Calculations on A15 Ti3Au with HSE12s+SOC yield a computed band gap of 0.00 eV. As measured, it has a band gap of 0 eV (A15, a metal, no gap).
With DD-RSH-CAM, we obtain for MgCaO2 [R-3m] (same cell size and shape as MgCdO2) a computed band gap of 8.06 eV.
With HSE06, we obtain for rock-salt cesium fluoride a computed band gap of 7.18 eV. In experiments on it, the band gap is 10.0 eV.
Calculations on silver indium selenide [C2/m] with LDA yield a computed band gap of 0.00 eV. When AgInSe2 (I-42d) is measured, the band gap is 1.18 eV.
With HSE12+SOC, we obtain for PtRh2 [I4/mmm] a computed band gap of 0.00 eV.
Calculations on WNb5 [Cmmm] with HSE06 yield a computed band gap of 0.00 eV.
Calculations on RbBa2TaO5 [Immm] with HSE06 yield a computed band gap of 4.79 eV.
With OFR2, we obtain for ordered Ge0.75Sn0.25 [R3m] a computed band gap of 0.00 eV.
Calculations on Ti2Rh2Co3Ni [Fmmm] with rev-vdW-DF2 yield a computed band gap of 0.00 eV.
Calculations on InGa3NAs3 [Pm] (+1% (010) biaxial strain) with HSE06 yield a computed band gap of 0.00 eV.
With DSH, we obtain for Ga2MoWO8F2 [P-4m2] (uniaxial strain ∥ [100]: +1.6%, transverse dimensions constant) a computed band gap of 6.64 eV.
Calculations on Sc3Sb2Se [Immm] with r2SCAN-L yield a computed band gap of 0.00 eV.
Calculations on magnesite (magnesium carbonate) (-0.75% (0001) biaxial strain) with HSE06@PBE yield a computed band gap of 7.16 eV.
With HSE06, we obtain for Ge3Si6C [Cm] (+3% uniaxial strain along [001], other dimensions held) a computed band gap of 0.58 eV.
Calculations on ScGe2TaO8 [I-4m2] with HSE06 yield a computed band gap of 5.54 eV.
Calculations on Cu2Al2Se3Te [C2] with OFR2 yield a computed band gap of 1.09 eV.